First-principles data

Formula, Space group, Case, Method, Calculated bandgap energy [eV]
orthorhombic As2Sc3Se, "Immm, no. 71", -, OFR2, 0.00
rhombohedral CdSe2Te3Zn4, "R3m, no. 160", uniaxial strain ∥ [1-100]: -1%, r2SCAN+D4, 0.64